DFT results

crystal  space group  system  theory  avg. surface energy γ_s [J/m^2]  average tensile surface stress (τ_11 + τ_22)/2 [N/m]  experimental value
Pt3PdY4 (001) surface  Pm  outermost layer Y, subsurface Pt, Pt, Y and Y and, on the other side, outermost layer Y, subsurface Pd  r²SCAN  1.40  1.5  -
PbTi2C (10-11) surface  P6_3/mmc  outermost layer Ti, subsurface C and, on the other side, outermost layer Pb, subsurface Ti and C  r²SCAN  1.55  2.6  -
gamma-Si3N4  Fd-3m  (311) surface, ending in 2 N (out of 3 N) over N and, on the other side, ending in N (out of 3 N) over Si  r²SCAN  3.26  0.7  Si3N4 (phase not stated): mean surface energy = 1.8 J/m² (clean powder)
hexagonal AlPdTb (11-21) surface  -  outermost layer 2 Pd, subsurface 2 Tb and, on the other side, outermost layer Al, subsurface Pd  r²SCAN  1.30  1.0  -
CmPt2 (100) surface  Fd-3m  outermost layer 2 Pt, subsurface Cm and, on the other side, outermost layer Cm, subsurface 2 Pt  r²SCAN  1.74  1.7  -
Mn3Ti3SiAs2 (0001) surface  P-62m  outermost layer Ti3Si, subsurface Mn3As2 and, on the other side, outermost layer Mn3As2, subsurface Ti3Si  r²SCAN  1.76  0.3  -
Co3Y2Si5 (110) surface  Ibam  outermost layer Si, subsurface 2 Co and, on the other side, outermost layer Y, subsurface 2 Si  r²SCAN  1.94  1.2  -
OsScGe (11-20) surface  P-62m  outermost layer 2 Sc, subsurface Os and, on the other side, outermost layer Sc, subsurface 3 Ge  r²SCAN  2.38  2.8  -
PtRh2Ti3 (110) surface  Cmmm  outermost layer Ti, subsurface Rh, Ti and Pt and, on the other side, outermost layer Rh, subsurface Ti and Pt  r²SCAN  2.40  3.3  -
Al3Ir2NiHf2Sc (011) surface  Amm2  outermost layer Al, subsurface HfNiAl, Al and Ir and, on the other side, outermost layer Ir, subsurface Sc  r²SCAN  2.05  0.8  -
CoFe14Ge (110) surface  Cmmm  outermost layer Fe3Ge, subsurface 4 Fe and, on the other side, outermost layer 4 Fe, subsurface Fe3Co  r²SCAN  2.40  2.3  -
Zn3Ir2NiLa3 (0001) surface  P-62m  outermost layer Ir2Zn3, subsurface La3Ni and, on the other side, outermost layer La3Ni, subsurface Ir2Zn3  r²SCAN  1.36  1.2  -